DFT results

We ran r2SCAN+D4 on cubic GeTe [Fm-3m] and found that its calculated least direct gap is 0.13 eV.
We ran HSE06 on Cs2NiSe6 [C2/m] and found that its calculated least direct gap is 1.39 eV.
When KFeI4 [P4/nbm, tetragonal] is calculated with r2SCAN+rVV10, the calculated least direct gap is 1.14 eV.
We ran HSE06 on Cs2Sb2O5 [P4/nmm] and found that its calculated least direct gap is 3.56 eV.